Calculated properties

Within GGA-PBEsol, CdGeO3 (R-3c) is found to have a hole mass (harmonic mean over directions) of 1.909 m_e. KNaZnCdBiSb (P3m1) was studied in LDA, where its formation energy equals -0.28 eV/atom.